DFT results

crystal, symmetry, case, method, elastic constant C33 [GPa], elastic constant C44 [GPa], Poisson's ratio (Hill average), longitudinal speed of sound in a polycrystal [km/s], transverse speed of sound in a polycrystal [km/s], elastic Debye temperature [K]
SrWO4, I41/amd, on the lattice of BaWO4, PBEsol, 81.19, 16.69, 0.261, 3.256, 1.853, 230.0